DFT results

PBE+D3(BJ) run on LiBiI4 (space group C2/m) (remark: without LO-TO splitting) finished: top optical phonon = 223 cm⁻¹
GGA-PBE run on TaRu2Ag (space group Fm-3m) (remark: without LO-TO splitting) finished: top optical phonon = 202 cm⁻¹
SevenNet-l3i5 (machine-learned potential) run on NaCl-type gadolinium nitride, at 4 GPa (remark: without LO-TO splitting) finished: top optical phonon = 225 cm⁻¹
GGA-PBE run on indium suboxide (space group Pn-3m, #224) (remark: without LO-TO splitting) finished: top optical phonon = 255 cm⁻¹